Q: What does r2SCAN give for a (313̄) slab of Ba₃Ag₄Au₂ (C2/m) (Ba₃Ag₄Au₂-terminated, with Ba₃Ag₄Au₂ beneath)?
A: The perpendicular relaxation of the outermost barium atoms away from the slab's central plane is -0.20 Å and the perpendicular relaxation of the outermost gold atoms away from the slab's central plane is -0.14 Å.

Task: estimate the r2SCAN result for a (101) slab of Sc₅Ir₄Ag (P4/mmm) (ScIr-terminated, with ScIr and ScAg beneath).
Answer: perpendicular relaxation of the outermost scandium atoms away from the slab's central plane -0.14 Å and perpendicular relaxation of the outermost iridium atoms away from the slab's central plane -0.27 Å